Task: estimate the r²SCAN result for a Si dangling bond (backed by three O) near the interface of SiO2 on Si0.5Ge0.5(001) strained to Si (3.6 Å into the amorphous SiO2 from interface 2, total charge 0, reaction: Si• + H2S → Si-SH + H) (remark: one path at one site in one model; an end point may not be fully relaxed; not checked against measurements).
Answer: energy of the initial state relative to the neutral dangling bond alone and H2S in the gas -0.14 eV, energy of the transition state relative to the neutral dangling bond alone and H2S in the gas 0.01 eV and energy of the final state relative to the neutral dangling bond alone and H2S in the gas -0.03 eV

Q: What does r²SCAN give for a N3≡Ga• dangling bond near the SiO2/Al0.25Ga0.75N polar-face interfaces (0.6 Å into the Al0.25Ga0.75N from interface 1, the metal face, (0001), of Al0.25Ga0.75N against SiO2, total charge 0, reaction: among the atoms of Ga• + H2S, a step that breaks Ga-O and S-H and forms Al-S, Ga-O and O-H) (remark: one path at one site in one model; not checked against measurements)?
A: The energy of the initial state relative to the neutral dangling bond alone and H2S in the gas is -0.35 eV and the energy of the final state relative to the neutral dangling bond alone and H2S in the gas is -0.50 eV.